Calculated properties

Q: What does CCSD(T)//ωB97X-D3(BJ) give for the gas-phase dissociative electron attachment e⁻ + B(OEt)3 → B(OEt)2 + OEt⁻ (remark: not checked against measurements)?
A: The thermochemical threshold at 0 K is 4.19 eV.

Q: What does PBEsol give for Ba,Nb-codoped polar orthorhombic ZrO2 (Pca2₁) with 6.25% Ba and 12.5% Nb on the cation sites (fully relaxed at zero stress, one Zr26Nb4Ba2O64 special quasirandom structure, uniform switching path that exchanges the polar and spacer layers) (remark: the same calculation in r2SCAN+rVV10 missed its lab check; real films switch at far lower fields)?
A: The Ec (intrinsic, max. path slope, forward) is 9.6 MV/cm and the intrinsic switching field from the maximum slope of the energy path, backward is 8.3 MV/cm.

Task: estimate the HSE06 + one-dimensional multiphonon theory result for bismuth on the aluminum site in alpha-aluminium oxide (total magnetic moment 0 μB for q = 0 and 1 μB for q = -1) (remark: depends on where the coupling is taken; such values missed their lab check badly, and real capture can be far faster).
Answer: direct non-radiative multiphonon capture cross-section for electrons at 300 K, defect initially in charge state 0 3.8e-18 cm², direct non-radiative multiphonon capture cross-section for electrons at 150 K, defect initially in charge state 0 4.5e-18 cm², direct non-radiative multiphonon capture cross-section for electrons at 450 K, defect initially in charge state 0 3.5e-18 cm², direct multiphonon electron capture coefficient at 300 K for the defect in charge state 0 7.2e-11 cm³/s and activation energy of the electron capture cross-section near 300 K, charge state 0 -0.01 eV

Task: estimate the r2SCAN result for a scandium vacancy in C-type scandium(III) oxide (6-fold O-coordinated Sc site, mean distance 2.12 Å, total magnetic moment 0 μB for q = -1 and 1 μB for q = -2, metastable configuration for q = -2) (remark: one charge is never the lowest (negative U); this method missed its lab check).
Answer: charge-state transition level (-1/-2) referenced to the VBM 1.03 eV and charge-state transition level (-1/-2) under the CBM 3.41 eV

Task: estimate the PBEsol on r²SCAN geometries result for potassium on the scandium site in ScAl [Pm-3m, no. 221] (remark: not checked against measurements; may not be converged with the cell's size).
Answer: defect formation energy of dissolved K, chemical potentials fixed by bulk K and bulk Sc 3.01 eV

Q: What does r²SCAN + one-dimensional multiphonon theory with HSE06 coupling give for bismuth on a lattice site complexed with phosphorus on a lattice site in diamond-cubic germanium (total magnetic moment 0 μB for q = +2 and 1 μB for q = +1) (remark: one charge is never the lowest (negative U); the pair isn't bound at some charges; from an extrapolated curve; other routes probably dominate; such values missed their lab check badly, and real capture can be far faster)?
A: The direct non-radiative multiphonon capture cross-section for electrons at 300 K, defect initially in charge state +2 is 2.3e-15 cm².

Task: estimate the r2SCAN result for one impact of a neutral 50 eV Ar atom on clean Cu(100) (normal incidence, impact line 0.95 Å from one top Cu atom and 1.75 Å from another top Cu atom, slab at 0 K, at peak force on the projectile) (remark: not checked against measurements; one trajectory, not a mean).
Answer: E_pot relative to the resting slab plus the isolated projectile 19.80 eV

Q: What does CCSD(T) with measured sublimation enthalpies give for the gas-to-solid reaction forming one Ru(s) from RuF5(g) and 5/2 H2O(g), with 5/4 O2(g) and 5 HF(g) as by-products?
A: The reaction enthalpy at 298 K is 0.16 eV.

Task: estimate the r²SCAN molecular dynamics result for one impact of a neutral 25 eV Ar atom on fluorinated monoclinic HfO2(-111), with 18.3 F per nm², after adding 3.1 HF per nm² (perpendicular incidence, target point 0.1 Å from the highest Hf, line 0.82 Å from F lying 1.7 Å above the top and 0.10 Å from Hf lying at the top, substrate at 0 K) (remark: not checked against measurements; a longer run might end differently; one trajectory, not a mean).
Answer: number of original slab bonds still broken between the remaining atoms after relaxation 3 and number of bonds created between the surviving slab atoms after relaxation 2

Task: estimate the HSE06 ΔSCF on r²SCAN+rVV10 geometries result for an O atom (in Cl3HMoO2; bonded to O and Mo) of the adsorbed product of the step O-MoCl4* + H2O2 → O-MoCl3(OOH)* + HCl (earlier: MoCl5 binds at O-H and loses Cl as HCl) on α-cristobalite SiO2(101) slab with single (Q3) silanols at a coverage of 4.9 nm⁻² (areal coverage of 0.61 per square nanometer) (remark: its lab check passed, but had no case like this; the product may have lower forms; less sure, as electrons probably drifted into a level that the hole pulls down).
Answer: binding energy Eb of the oxygen 1s level with respect to the vacuum level of the surface without adsorbates (calibrated to one measured line) 539.32 eV and O 1s chemical shift referenced to the substrate's own O 1s line 1.37 eV

Q: What does r²SCAN molecular dynamics give for the recoil ejection of MoCl from the surface of initially adsorbate-free Mo(100) slab with Cl added at an areal density of 7.6 nm⁻² (whole-group outward normal kick of MoCl (shared ligands counted), surface bonds 9 Mo-Mo + 1 Mo-Cl + 1 Cl-Mo, Mo depth 2.03 Å below the highest atom, 0.79 nm² cell at 0 K) (remark: not checked against measurements)?
A: The estimated outward translational kinetic energy of emitted MoCl far from the surface, given a recoil of 11 eV is 2.77 eV.

Q: What does r²SCAN+rVV10//rev-vdW-DF2 give for H2O2* → OOH* + H* on acac-precovered Ir(111) (3.1 acac/nm²) (1.61 nm² cell, acac: acetylacetonate) (remark: the same calculation in rev-vdW-DF2 missed its lab check on clean surfaces' barriers; the layer has a lower arrangement that the search missed; the search may have missed a lower arrangement of the layer; it binds differently on the clean surface; the clean surface's cell may differ in width)?
A: The transition-state destabilization relative to the clean surface, both energies referenced to the gas (positive = less stable) is 0.08 eV.

Task: estimate the r2SCAN result for F on O's site next to P on Si's site in HfSiO4 [I41/amd] (charge 0) (remark: such values missed their lab check).
Answer: initial-state ΔBE(O 1s) vs. defect-free crystal (single atom at r = 1.5 Å from defect center) 0.76 eV, mean initial-state O 1s binding energy shift of 2 atoms at 1.8 Å from the defect centre, relative to the pristine crystal 0.47 eV, mean initial-state O 1s binding energy shift of 2 atoms at 3.1 Å from the defect centre, relative to the pristine crystal 0.01 eV, mean initial-state O 1s binding energy shift of 2 atoms at 3.5 Å from the defect centre, relative to the pristine crystal 0.01 eV, initial-state ΔBE(Si 2p) vs. defect-free crystal (single atom at r = 3.6 Å from defect center) -0.01 eV and initial-state ΔBE(O 1s) vs. defect-free crystal (single atom at r = 3.7 Å from defect center) -0.16 eV

Q: What does rev-vdW-DF2 give for SiH3SiHSiH3 adsorbed on the Si-terminated Mo3Si(110) surface pre-covered by 14.8 F nm⁻² (1.35 nm² surface supercell) (remark: this method missed its lab check on clean surfaces; the surface itself rearranges; the layer rearranges into a lower form than its reference; an adsorbate has partly split; may include a further rebuilding of the surface)?
A: The change in adsorption energy relative to the clean surface (positive = weaker binding) is 2.21 eV.

Task: estimate the rev-vdW-DF2 result for SiCl4(ad) → SiCl3(ad) + Cl(ad) on RuSi(110) (CsCl prototype, Ru/Si-terminated) with CO precoverage 6.2 nm⁻² (0.97 nm² surface supercell) (remark: this method missed its lab check on clean surfaces' barriers; DFT didn't follow the whole path; the clean surface's value is doubtful).
Answer: transition-state destabilization relative to the clean surface, both energies referenced to the gas (positive = less stable) 0.46 eV

Task: estimate the rev-vdW-DF2 result for decomposition of SiI3N(C(CH3)(NCH(CH3)2))(CH(CH3)2)* to iPr-amd* and SiI3* on the Ni/Si termination of NiSi(010) (b < a < c axis convention) (iPr-amd: N,N'-diisopropylacetamidinate) (remark: this method missed its lab check; the surface itself rearranges; a lower, chelated state may have been missed; a lower path, on which other bonds change too, may exist; only an estimate, as no saddle converged; further bonds break past the saddle).
Answer: activation energy (Ea) relative to the adsorbed reactant state 0.59 eV

Task: estimate the HSE06 result for B on C's site next to Sn on C's site in C [Fd-3m] (charge 0, spin 1/2, about C3v symmetry, nucleus: Sn with 6 C at 1.89 to 2.56 Å and 1 B at 1.94 Å, part of the defect, 1.94 Å from the atom with the most spin).
Answer: N↑ − N↓ in the atom's Voronoi cell 0.160 electrons, atomic s spin population ρs (PAW sphere) 0.031 electrons, integrated p spin density inside the atomic PAW sphere 0.230 electrons, d-orbital spin population in the atom's PAW sphere 0.025 electrons and Nf↑ − Nf↓ in the atom's PAW sphere 0.005 electrons

Task: estimate the PBE0-D4//rev-vdW-DF2 result for solid Ca(C9H10BN6)2 (C9H10BN6 has SMILES c1cnn([BH-](n2cccn2)n2cccn2)c1) (hypothetical P21/c molecular crystal with 4 formula units in the primitive cell, packing taken from the Sr analog) (remark: the same calculation in rev-vdW-DF2 missed its lab check on differences between like compounds; melting and decomposition are ignored; this method overstates metal-organics' vapor pressures, on average over tenfold).
Answer: decimal logarithm of the saturated vapour pressure in Pa at 25 °C -6.7, decimal logarithm of the saturated vapour pressure in Pa at 125 °C -0.1, decimal logarithm of the saturated vapour pressure in Pa at 175 °C 2.0, decimal logarithm of the saturated vapour pressure in Pa at 225 °C 3.8 and temperature giving 1 Torr saturation vapor pressure over the solid 451 K

Q: What does ωB97M-V/SMD//B3LYP-D4 give for the aqueous cleavage of the Si-O bond of Si(OH)3-OSO2OH (a cluster model of SiO2 in sulfuric acid) by OH⁻ with N(CH3)4⁺ (reactants plus 3 explicit H2O, preformed etchant complex conc. 1 M, associative mechanism) (remark: this method missed its lab check; no saddle was found, so a constrained structure stands in for it)?
A: The Gibbs free energy of TS2 (Si–O bond cleavage with H transfer) relative to the separated reactants at 25 °C is -99.6 kJ mol⁻¹.

Q: What does HSE06 give for an iron interstitial defect in Al2SbAs [P-4m2, no. 115] (alloy with ordered site occupancies) (remark: this charge state isn't settled)?
A: The closest iron–aluminum distance, charge state +1 is 2.66 Å.

Task: estimate the PBEsol on HSE06 geometries result for N on O's site next to S on O's site in β-Ga2O3 [C2/m] (charge 0, spin 1/2, on the O site with 3 Ga at a mean 1.91 Å and the O site with 3 Ga at a mean 1.87 Å, about C1 symmetry, nucleus: Ga with 3 O at 1.84 to 1.87 Å and 1 N at 1.89 Å, 1.89 Å from the atom with the most spin) (remark: this charge is never the stable one; the isotropic part lacks core polarization).
Answer: gallium-69 contact hyperfine constant -106 MHz and b(⁶⁹Ga) (axial hf term, A∥ = a + 2b) 2.79 MHz

Q: What does r²SCAN+rVV10 give for the reaction Pd* + 2 Cl* + HBr(g) → Pd vacancy + PdClBr(g) + HCl(g) at a top Pd atom (originally bonded to 4 Cl) on (110)-oriented α-PdCl2 (surface unit cell of 1.55 nm²) (remark: this method missed its lab check on which materials etch; another spin state is close in energy)?
A: The overall reaction energy per removed atom is 4.96 eV.

Task: estimate the G0W0@ωB97X-D3(BJ)//ωB97X-D3(BJ) result for gaseous MoO2(acac) (name: (acetylacetonato)dioxomolybdenum) (remark: not checked against measurements).
Answer: electron binding energy of occupied level 13, numbered downward from the highest with degenerate levels taken together 14.3 eV, electron binding energy of occupied level 14, numbered downward from the highest with degenerate levels taken together 14.3 eV, electron binding energy of occupied level 15, numbered downward from the highest with degenerate levels taken together 14.6 eV, electron binding energy of occupied level 16, numbered downward from the highest with degenerate levels taken together 15.1 eV, electron binding energy of occupied level 17, numbered downward from the highest with degenerate levels taken together 15.2 eV and electron binding energy of occupied level 18, numbered downward from the highest with degenerate levels taken together 15.6 eV

Q: What does PBEsol ΔSCF on r²SCAN geometries give for gallium on the indium site complexed with nitrogen on the oxygen site in bixbyite indium sesquioxide (charge +1, on the In site with 6 O at 2.13 to 2.23 Å, atom: N with 1 O at 1.56 Å, 1 Ga at 1.92 Å and 2 In at 2.36 to 2.38 Å, part of the defect) (remark: such values missed their lab check)?
A: The N 1s core-level shift with respect to N_O in the -1 charge state is 2.82 eV.